Computed values

formula, symmetry, system, theory, result
BaPuN2, "R-3m, No. 166", -, "PET-OMat, on slabs that it relaxed and DFT didn't", average surface energy of the equilibrium crystal shape from slabs relaxed only with a machine-learning potential 0.33 J/m2; area fraction of the dominant facet family in the Wulff shape (slabs relaxed by MLIP only) 64 %; flatness of the equilibrium crystal shape from slabs relaxed only with a machine-learned interatomic potential 1.02; Wulff shape elongation (slabs relaxed with an MLIP only) 1; Wulff shape sphericity from slabs relaxed only with a machine-learned potential 0.88
hexagonal yttrium orthoaluminate, "P63/mmc, No. 194", -, "PET-OMat, on slabs that it relaxed and DFT didn't", average surface energy of the equilibrium crystal shape from slabs relaxed only with a machine-learning potential 0.93 J/m2; area fraction of the dominant facet family in the Wulff shape (slabs relaxed by MLIP only) 60 %; flatness of the equilibrium crystal shape from slabs relaxed only with a machine-learned interatomic potential 1; Wulff shape elongation (slabs relaxed with an MLIP only) 2.43; Wulff shape sphericity from slabs relaxed only with a machine-learned potential 0.84
MgTaB4, P6/mmm, -, "PET-OMat, on slabs that it relaxed and DFT didn't", average surface energy of the equilibrium crystal shape from slabs relaxed only with a machine-learning potential 2.01 J/m2; area fraction of the dominant facet family in the Wulff shape (slabs relaxed by MLIP only) 64 %; flatness of the equilibrium crystal shape from slabs relaxed only with a machine-learned interatomic potential 1.83; Wulff shape elongation (slabs relaxed with an MLIP only) 1; Wulff shape sphericity from slabs relaxed only with a machine-learned potential 0.88
LiIr2Zn, P-3m1, face: (0 0 1), "PET-OMat, on slabs that it relaxed and DFT didn't", average surface energy of the equilibrium crystal shape from slabs relaxed only with a machine-learning potential 1.27 J/m2; area fraction of the dominant facet family in the Wulff shape (slabs relaxed by MLIP only) 35 %; flatness of the equilibrium crystal shape from slabs relaxed only with a machine-learned interatomic potential 1.06; Wulff shape elongation (slabs relaxed with an MLIP only) 1; Wulff shape sphericity from slabs relaxed only with a machine-learned potential 0.93; {001} area fraction of the Wulff shape (slabs relaxed by MLIP only) 23 %
GdBC, "P-6m2, No. 187", face: (0 0 1), "PET-OMat, on slabs that it relaxed and DFT didn't", average surface energy of the equilibrium crystal shape from slabs relaxed only with a machine-learning potential 0.68 J/m2; area fraction of the dominant facet family in the Wulff shape (slabs relaxed by MLIP only) 56 %; flatness of the equilibrium crystal shape from slabs relaxed only with a machine-learned interatomic potential 1; Wulff shape elongation (slabs relaxed with an MLIP only) 1.87; Wulff shape sphericity from slabs relaxed only with a machine-learned potential 0.89; {001} area fraction of the Wulff shape (slabs relaxed by MLIP only) 12 %
NaSb(BO3)2, "R-3, No. 148", face: (0 0 1), "PET-OMat, on slabs that it relaxed and DFT didn't", average surface energy of the equilibrium crystal shape from slabs relaxed only with a machine-learning potential 0.58 J/m2; area fraction of the dominant facet family in the Wulff shape (slabs relaxed by MLIP only) 63 %; flatness of the equilibrium crystal shape from slabs relaxed only with a machine-learned interatomic potential 1.6; Wulff shape elongation (slabs relaxed with an MLIP only) 1; Wulff shape sphericity from slabs relaxed only with a machine-learned potential 0.83; {001} area fraction of the Wulff shape (slabs relaxed by MLIP only) 34 %
Ta2N3F, "C2/m, No. 12", -, "PET-OMat, on slabs that it relaxed and DFT didn't", average surface energy of the equilibrium crystal shape from slabs relaxed only with a machine-learning potential 0.51 J/m2; area fraction of the dominant facet family in the Wulff shape (slabs relaxed by MLIP only) 58 %; flatness of the equilibrium crystal shape from slabs relaxed only with a machine-learned interatomic potential 2.24; Wulff shape elongation (slabs relaxed with an MLIP only) 1.46; Wulff shape sphericity from slabs relaxed only with a machine-learned potential 0.73
CsTl2TaTe4, "I-42m, No. 121", face: (0 0 1), "PET-OMat, on slabs that it relaxed and DFT didn't", average surface energy of the equilibrium crystal shape from slabs relaxed only with a machine-learning potential 0.06 J/m2; area fraction of the dominant facet family in the Wulff shape (slabs relaxed by MLIP only) 55 %; flatness of the equilibrium crystal shape from slabs relaxed only with a machine-learned interatomic potential 1; Wulff shape elongation (slabs relaxed with an MLIP only) 1.11; Wulff shape sphericity from slabs relaxed only with a machine-learned potential 0.89; {001} area fraction of the Wulff shape (slabs relaxed by MLIP only) 18 %
BaGa2H2, "P-3m1, No. 164", -, "PET-OMat, on slabs that it relaxed and DFT didn't", average surface energy of the equilibrium crystal shape from slabs relaxed only with a machine-learning potential 0.48 J/m2; area fraction of the dominant facet family in the Wulff shape (slabs relaxed by MLIP only) 68 %; flatness of the equilibrium crystal shape from slabs relaxed only with a machine-learned interatomic potential 1.15; Wulff shape elongation (slabs relaxed with an MLIP only) 1; Wulff shape sphericity from slabs relaxed only with a machine-learned potential 0.89
rock salt lanthanum monosulfide, "Fm-3m, No. 225", -, "PET-OMat, on slabs that it relaxed and DFT didn't", average surface energy of the equilibrium crystal shape from slabs relaxed only with a machine-learning potential 0.52 J/m2; area fraction of the dominant facet family in the Wulff shape (slabs relaxed by MLIP only) 100 %; flatness of the equilibrium crystal shape from slabs relaxed only with a machine-learned interatomic potential 1; Wulff shape elongation (slabs relaxed with an MLIP only) 1; Wulff shape sphericity from slabs relaxed only with a machine-learned potential 0.81
Y2B2Cl, P-6m2, face: (0 0 1), "PET-OMat, on slabs that it relaxed and DFT didn't", average surface energy of the equilibrium crystal shape from slabs relaxed only with a machine-learning potential 0.32 J/m2; area fraction of the dominant facet family in the Wulff shape (slabs relaxed by MLIP only) 75 %; flatness of the equilibrium crystal shape from slabs relaxed only with a machine-learned interatomic potential 6.07; Wulff shape elongation (slabs relaxed with an MLIP only) 1; Wulff shape sphericity from slabs relaxed only with a machine-learned potential 0.58; {001} area fraction of the Wulff shape (slabs relaxed by MLIP only) 75 %
InGaF6, "R-3, No. 148", -, "PET-OMat, on slabs that it relaxed and DFT didn't", average surface energy of the equilibrium crystal shape from slabs relaxed only with a machine-learning potential 0.65 J/m2; area fraction of the dominant facet family in the Wulff shape (slabs relaxed by MLIP only) 33 %; flatness of the equilibrium crystal shape from slabs relaxed only with a machine-learned interatomic potential 1.08; Wulff shape elongation (slabs relaxed with an MLIP only) 1; Wulff shape sphericity from slabs relaxed only with a machine-learned potential 0.95
MgMoB4, "P6/mmm, No. 191", -, "PET-OMat, on slabs that it relaxed and DFT didn't", average surface energy of the equilibrium crystal shape from slabs relaxed only with a machine-learning potential 1.74 J/m2; area fraction of the dominant facet family in the Wulff shape (slabs relaxed by MLIP only) 75 %; flatness of the equilibrium crystal shape from slabs relaxed only with a machine-learned interatomic potential 1.57; Wulff shape elongation (slabs relaxed with an MLIP only) 1; Wulff shape sphericity from slabs relaxed only with a machine-learned potential 0.89
AcS, "Fm-3m, No. 225", -, "PET-OMat, on slabs that it relaxed and DFT didn't", average surface energy of the equilibrium crystal shape from slabs relaxed only with a machine-learning potential 0.47 J/m2; area fraction of the dominant facet family in the Wulff shape (slabs relaxed by MLIP only) 100 %; flatness of the equilibrium crystal shape from slabs relaxed only with a machine-learned interatomic potential 1; Wulff shape elongation (slabs relaxed with an MLIP only) 1; Wulff shape sphericity from slabs relaxed only with a machine-learned potential 0.81
Y2Os2I, "P-6m2, No. 187", face: (0 0 1), "PET-OMat, on slabs that it relaxed and DFT didn't", average surface energy of the equilibrium crystal shape from slabs relaxed only with a machine-learning potential 0.33 J/m2; area fraction of the dominant facet family in the Wulff shape (slabs relaxed by MLIP only) 76 %; flatness of the equilibrium crystal shape from slabs relaxed only with a machine-learned interatomic potential 7.53; Wulff shape elongation (slabs relaxed with an MLIP only) 1; Wulff shape sphericity from slabs relaxed only with a machine-learned potential 0.52; {001} area fraction of the Wulff shape (slabs relaxed by MLIP only) 76 %
uranium oxytelluride, "P4/nmm, No. 129", face: (0 0 1), "PET-OMat, on slabs that it relaxed and DFT didn't", average surface energy of the equilibrium crystal shape from slabs relaxed only with a machine-learning potential 0.12 J/m2; area fraction of the dominant facet family in the Wulff shape (slabs relaxed by MLIP only) 89 %; flatness of the equilibrium crystal shape from slabs relaxed only with a machine-learned interatomic potential 15.21; Wulff shape elongation (slabs relaxed with an MLIP only) 1; Wulff shape sphericity from slabs relaxed only with a machine-learned potential 0.35; {001} area fraction of the Wulff shape (slabs relaxed by MLIP only) 89 %
NpOSe, "P4/nmm, No. 129", face: (0 0 1), "PET-OMat, on slabs that it relaxed and DFT didn't", average surface energy of the equilibrium crystal shape from slabs relaxed only with a machine-learning potential 0.38 J/m2; area fraction of the dominant facet family in the Wulff shape (slabs relaxed by MLIP only) 67 %; flatness of the equilibrium crystal shape from slabs relaxed only with a machine-learned interatomic potential 4.06; Wulff shape elongation (slabs relaxed with an MLIP only) 1; Wulff shape sphericity from slabs relaxed only with a machine-learned potential 0.67; {001} area fraction of the Wulff shape (slabs relaxed by MLIP only) 67 %
calcium zinc oxysulfide, "P63mc, No. 186", -, "PET-OMat, on slabs that it relaxed and DFT didn't", average surface energy of the equilibrium crystal shape from slabs relaxed only with a machine-learning potential 0.68 J/m2; area fraction of the dominant facet family in the Wulff shape (slabs relaxed by MLIP only) 58 %; flatness of the equilibrium crystal shape from slabs relaxed only with a machine-learned interatomic potential 1; Wulff shape elongation (slabs relaxed with an MLIP only) 2.27; Wulff shape sphericity from slabs relaxed only with a machine-learned potential 0.86